Simulation summary

Crystal & System & Method & Remark & Result \\
\hline
Si(100) (2×1) reconstructed surface with every dimer atom capped by one H & reaction Si-H* + Ru(cymene)(chd) → Si-Ru(cymene)(chd·H)* (Ru(cymene)(chd) = (1,3-cyclohexadiene)(p-cymene)ruthenium), 1.18 nm² cell, gas at 10 Pa & transition-state theory on optB88-vdW//r²SCAN+rVV10 & r2SCAN+rVV10 missed its lab check on sticking probabilities; a lower path may exist; crowded by its periodic images; the path runs on past a lower product; the product can fall back, so it assumes a further step that takes 1 s; the saddle covers only part of the step; with estimated vibrations & log10 of the net rate per site in s⁻¹, ignoring competing reactions (150 °C) -6.2; log10 of the net rate per site in s⁻¹, ignoring competing reactions (250 °C) -5.8; log10 of the net rate per site in s⁻¹, ignoring competing reactions (350 °C) -7.1; log10 of the net rate per site in s⁻¹, ignoring competing reactions (450 °C) -8.0 \\
non-crystalline Ta$_2$O$_5$ with 4.7 surface OH groups per square nanometer & reaction O-H* + HfCpCl3 → O-Hf(C5H5)Cl2* + HCl (HfCpCl3 = trichloro(cyclopentadienyl)hafnium), 1.27 nm² cell, gas at 10 Pa & transition-state theory on ωB97M-V//r²SCAN+rVV10 & r2SCAN+rVV10 missed its lab check on sticking probabilities; includes a surface proton's move; one patch of a glass that a learned potential made; other bonds change too; the slab has a lower form; with estimated vibrations & log10 of the net rate per site in s⁻¹, ignoring competing reactions (150 °C) 1.9; log10 of the net rate per site in s⁻¹, ignoring competing reactions (250 °C) 3.7; log10 of the net rate per site in s⁻¹, ignoring competing reactions (350 °C) 4.0; log10 of the net rate per site in s⁻¹, ignoring competing reactions (450 °C) 4.0 \\
pristine Pt(111) & reaction Hf(NMe2)4 → C8H23HfN4* + H* (by C-H scission; Hf(NMe2)4 = tetrakis(dimethylamido)hafnium) at a full inhibitor layer of aniline (bound by aniline → aniline*; 1.8 per nm²), 1.67 nm² cell, gas at 10 Pa & transition-state theory on optB88-vdW//r²SCAN+rVV10 & not checked against measurements; assumes that the H is carried off; with estimated vibrations & log10 of the net rate per site in s⁻¹, ignoring competing reactions (150 °C) -2.3; log10 of the net rate per site in s⁻¹, ignoring competing reactions (250 °C) -3.1; log10 of the net rate per site in s⁻¹, ignoring competing reactions (350 °C) -3.5 \\
pristine W(110) & reaction [S]* + Ta(NMe2)5 → NMe2* + [S]Ta(NMe2)4* (Ta(NMe2)5 = pentakis(dimethylamido)tantalum) at a full inhibitor layer of butanethiol (bound by BuSH → C4H9* + S* + ½ H2; 2.7 per nm²), less one molecule per cell,, 1.48 nm² cell, gas at 10 Pa & transition-state theory on rev-vdW-DF2//r²SCAN+rVV10 & not checked against measurements; from a constrained structure, not a true saddle; the product can fall back, so it assumes a further step that takes 1 s; the separated products may be too high; with estimated vibrations & log10 of the net rate per site in s⁻¹, ignoring competing reactions (150 °C) -17.2; log10 of the net rate per site in s⁻¹, ignoring competing reactions (250 °C) -17.4; log10 of the net rate per site in s⁻¹, ignoring competing reactions (350 °C) -17.5 \\
non-crystalline TiO$_2$ with 4.1 surface OH groups per square nanometer & reaction O-H* + HfCl4 → O-HfCl3* + HCl at a full inhibitor layer of acetic acid (bound by AcOH + OH* → C2H3O2* + H2O; 4.1 per nm²), less one molecule per cell,, 1.46 nm² cell, gas at 10 Pa & transition-state theory on optB88-vdW//r²SCAN+rVV10 & not checked against measurements; one patch of a glass that a learned potential made; with estimated vibrations & log10 of the net rate per site in s⁻¹, ignoring competing reactions (150 °C) 4.2; log10 of the net rate per site in s⁻¹, ignoring competing reactions (250 °C) 4.1; log10 of the net rate per site in s⁻¹, ignoring competing reactions (350 °C) 4.1 \\
hydroxylated m-ZrO$_2$(-111) slab carrying 4.5 bridging OH per nm² & reaction O-H* + Mo(NMe2)4 → O-Mo(NMe2)3* + HNMe2 (Mo(NMe2)4 = tetrakis(dimethylamido)molybdenum), 1.33 nm² cell, gas at 10 Pa & transition-state theory on rev-vdW-DF2//r²SCAN+rVV10 & this method missed its lab check on sticking probabilities; a lower path may exist; includes a rearrangement of the surface; its electronic state is in doubt & log10 of the net rate per site in s⁻¹, ignoring competing reactions (150 °C) -0.6; log10 of the net rate per site in s⁻¹, ignoring competing reactions (250 °C) -1.6; log10 of the net rate per site in s⁻¹, ignoring competing reactions (350 °C) -2.3; log10 of the net rate per site in s⁻¹, ignoring competing reactions (450 °C) -2.8 \\
Si0.5Ge0.5(100)-(2×1), with one H on each dimer atom & reaction Si-H* + SiMe3(NMe2) → Si-SiMe3* + HNMe2 (SiMe3(NMe2) = (dimethylamino)trimethylsilane), 1.22 nm² cell, gas at 10 Pa & transition-state theory on HSE06-D3(BJ)//r²SCAN+rVV10 & r2SCAN+rVV10 missed its lab check on sticking probabilities; one random arrangement of the alloy; with estimated vibrations & log10 of the net rate per site in s⁻¹, ignoring competing reactions (150 °C) -10.9; log10 of the net rate per site in s⁻¹, ignoring competing reactions (250 °C) -9.2; log10 of the net rate per site in s⁻¹, ignoring competing reactions (350 °C) -8.0; log10 of the net rate per site in s⁻¹, ignoring competing reactions (450 °C) -7.1 \\
pristine Cu(111) & reaction Ta(NMe2)5 → Ta(NMe2)4* + NMe2* (Ta(NMe2)5 = pentakis(dimethylamido)tantalum), 0.88 nm² cell, gas at 10 Pa & transition-state theory on optB88-vdW//r²SCAN+rVV10 & r2SCAN+rVV10 missed its lab check on sticking probabilities; crowded by its periodic images; the product can fall back, so it assumes a further step that takes 1 s; with estimated vibrations & log10 of the net rate per site in s⁻¹, ignoring competing reactions (150 °C) -8.6; log10 of the net rate per site in s⁻¹, ignoring competing reactions (250 °C) -8.6; log10 of the net rate per site in s⁻¹, ignoring competing reactions (350 °C) -9.6; log10 of the net rate per site in s⁻¹, ignoring competing reactions (450 °C) -10.3 \\
amorphous Si$_3$N$_4$ with 4.3 NH$_2$ and 4.3 NH per 100 Å² of surface & reaction [C5HF6O2]* + HfCp(NMe2)3 → NMe2* + [C5HF6O2]Hf(C5H5)(NMe2)2 (HfCp(NMe2)3 = (cyclopentadienyl)tris(dimethylamido)hafnium) at a full inhibitor layer of hexafluoroacetylacetone (enol) (bound by Hhfac + NH2* → C5HO2F6* + NH3; 1.7 per nm²), less one molecule per cell,, 1.16 nm² cell, gas at 10 Pa & transition-state theory on rev-vdW-DF2//r²SCAN+rVV10 & not checked against measurements; a higher saddle may lie on the way; from a constrained structure, not a true saddle; its edge-sharing tetrahedra may be unusually reactive; one patch of a glass that a learned potential made; other bonds change too; the slab has a lower form; with estimated vibrations & log10 of the net rate per site in s⁻¹, ignoring competing reactions (150 °C) -21.3; log10 of the net rate per site in s⁻¹, ignoring competing reactions (250 °C) -18.1; log10 of the net rate per site in s⁻¹, ignoring competing reactions (350 °C) -15.8 \\
non-crystalline SiO$_2$ with 4.1 surface OH groups per square nanometer & reaction O-H* + CoCp2 → O-Co(C5H5)* + CpH (CoCp2 = bis(cyclopentadienyl)cobalt), 1.45 nm² cell, gas at 10 Pa & transition-state theory on optB88-vdW//r²SCAN+rVV10 & r2SCAN+rVV10 missed its lab check on sticking probabilities; a spin crossing wasn't calculated; its electronic state is in doubt; one patch of a glass that a learned potential made; other bonds change too; the slab has a lower form & log10 of the net rate per site in s⁻¹, ignoring competing reactions (150 °C) -2.9; log10 of the net rate per site in s⁻¹, ignoring competing reactions (250 °C) -1.4; log10 of the net rate per site in s⁻¹, ignoring competing reactions (350 °C) -0.4; log10 of the net rate per site in s⁻¹, ignoring competing reactions (450 °C) 0.2 \\
amorphous Al2O3 with 7.2 OH per nm² & reaction O-H* + MoCp2H2 → O-MoH2(C5H5)* + CpH (MoCp2H2 = bis(cyclopentadienyl)dihydridomolybdenum) at a full inhibitor layer of acetylacetone (enol) (bound by Hacac + OH* → C5H7O2* + H2O; 3.6 per nm²), less one molecule per cell,, 1.11 nm² cell, gas at 10 Pa & transition-state theory on rev-vdW-DF2//r²SCAN+rVV10 & not checked against measurements; an unconfirmed saddle; one patch of a glass that a learned potential made; the separated products may be too high; the slab has a lower form; with estimated vibrations & log10 of the net rate per site in s⁻¹, ignoring competing reactions (150 °C) -26.2; log10 of the net rate per site in s⁻¹, ignoring competing reactions (250 °C) -21.3; log10 of the net rate per site in s⁻¹, ignoring competing reactions (350 °C) -17.9 \\
non-crystalline HfO$_2$ with 6.7 surface OH groups per square nanometer & reaction [C2H5S]* + Hf(NMe2)4 → NMe2* + [C2H5S]Hf(NMe2)3 (Hf(NMe2)4 = tetrakis(dimethylamido)hafnium) at a full inhibitor layer of ethanethiol (bound by EtSH + OH* → C2H5S* + H2O; 3.3 per nm²), less one molecule per cell,, 1.19 nm² cell, gas at 10 Pa & transition-state theory on r²SCAN+rVV10 & not checked against measurements; an unconfirmed saddle; in the adsorbed product the ligand only bridges to the surface; one patch of a glass that a learned potential made; the separated products may be too high; with estimated vibrations & log10 of the net rate per site in s⁻¹, ignoring competing reactions (150 °C) -3.4; log10 of the net rate per site in s⁻¹, ignoring competing reactions (250 °C) -4.2; log10 of the net rate per site in s⁻¹, ignoring competing reactions (350 °C) -4.8 \\
amorphous MoO$_3$ surface bearing 4.1 OH groups per square nanometer, a model of the native oxide on Mo metal & reaction C6H11O* + H* → C6H12O at a full inhibitor layer of 3-hexyne (bound by hexyne + H* → C6H11*; 2.7 per nm²), 1.46 nm² cell & transition-state theory on r²SCAN+rVV10 & this method missed its lab check on layers' densities and losses; one patch of a glass that a learned potential made; the loss may only thin the layer; the reference surface relaxed to a lower form & log10 of the net rate per site in s⁻¹, ignoring competing reactions (150 °C) -12.3; log10 of the net rate per site in s⁻¹, ignoring competing reactions (250 °C) -6.3; log10 of the net rate per site in s⁻¹, ignoring competing reactions (350 °C) -2.3; log10 of the net rate per site in s⁻¹, ignoring competing reactions (450 °C) 0.6 \\
pristine TiN(100) & reaction [C6H6N]* + MoCp2H2 → H* + [C6H6N]MoH(C5H5)2 (MoCp2H2 = bis(cyclopentadienyl)dihydridomolybdenum) at a full inhibitor layer of aniline (bound by aniline → C6H6N* + ½ H2; 4.5 per nm²), 1.78 nm² cell, gas at 10 Pa & transition-state theory on optB88-vdW//r²SCAN+rVV10 & not checked against measurements; from a constrained structure, not a true saddle; its electronic state is in doubt; the final products' energy is unknown; with estimated vibrations & log10 of the net rate per site in s⁻¹, ignoring competing reactions (150 °C) -53.8; log10 of the net rate per site in s⁻¹, ignoring competing reactions (250 °C) -43.7; log10 of the net rate per site in s⁻¹, ignoring competing reactions (350 °C) -36.8 \\
non-crystalline InGaZnO$_4$ with 6.9 surface OH groups per square nanometer & reaction [C4H9S]* + MoO2Cl2 → Cl* + [C4H9S]MoO2Cl at a full inhibitor layer of butanethiol (bound by BuSH + OH* → C4H9S* + H2O; 5.2 per nm²), 1.16 nm² cell, gas at 10 Pa & transition-state theory on optB88-vdW//r²SCAN+rVV10 & not checked against measurements; from a constrained structure, not a true saddle; one patch of a glass that a learned potential made; the slab has a lower form; the top may be a constrained point on the way into the layer; with estimated vibrations & log10 of the net rate per site in s⁻¹, ignoring competing reactions (250 °C) -0.7; log10 of the net rate per site in s⁻¹, ignoring competing reactions (400 °C) -0.6; log10 of the net rate per site in s⁻¹, ignoring competing reactions (550 °C) -0.5 \\
pristine Ru(0001) & reaction Hf(NMe2)4 → C8H23HfN4* + H* (by C-H scission; Hf(NMe2)4 = tetrakis(dimethylamido)hafnium) at a full inhibitor layer of 1-hexyne (bound by BuCCH → C6H9* + ½ H2; 6.3 per nm²), less one molecule per cell,, 1.57 nm² cell, gas at 10 Pa & transition-state theory on r²SCAN+rVV10 & not checked against measurements; from a constrained structure, not a true saddle; the final products' energy is unknown; with estimated vibrations & log10 of the net rate per site in s⁻¹, ignoring competing reactions (150 °C) -43.2; log10 of the net rate per site in s⁻¹, ignoring competing reactions (250 °C) -36.2; log10 of the net rate per site in s⁻¹, ignoring competing reactions (350 °C) -31.4 \\